HSE06 predicts that AlSiP in R3m has a calculated energy gap of 1.75 eV.
r2SCAN+U gives CrLiNaO4 in Cmcm, No. 63 a density of 2.80 g/cm³ and an energy relative to the most stable decomposition products of 11 meV atom⁻¹.